DFT results

Task: estimate the r²SCAN result for ordered K<sub>0.5</sub>Na<sub>0.5</sub>MgGe<sub>2</sub>O<sub>5</sub>F [C2/m, no. 12] (on the lattice of KNaMg2Si4O10F2).
Answer: wavenumber of the lowest-lying optical phonon at the Brillouin zone centre (negative if imaginary) 72.39 cm⁻¹

Task: estimate the MACE-MPA-0 (machine-learned potential) result for BaMg2Zn2 [C2/m].
Answer: E<sub>f</sub> -0.1 eV per atom

Q: What does PBEsol give for ordered Mg<sub>0.5</sub>Cd<sub>0.25</sub>Zn<sub>0.25</sub>O [P-4m2, no. 115]?
A: The zero-frequency electronic refractive index (directional average) is 2.047.

Task: estimate the LDA result for In<sub>2</sub>CrN<sub>3</sub> [C2/m, no. 12] (remark: doubtful: it includes the strain energy of another functional's geometry).
Answer: E<sub>f</sub> -0.2 eV per atom